Calculated properties

| Crystal | Space group | Functional | Resistivity times mean free path along worst axis [×10⁻¹⁶ Ω m²] |
|---|---|---|---|
| orthorhombic Ba5Mg2Zn | Pbam | r²SCAN | 65.1 |